First-principles data

We ran DD-RSH-CAM on the P interstitial in GeAsSe (space group #52) (remark: the guest may have taken a host atom's site) and found that its distance from the P atom to its nearest neighbour, As (charge +3) is 2.37 Å and its distance from the P atom to its nearest neighbour, As (charge +2) is 2.35 Å.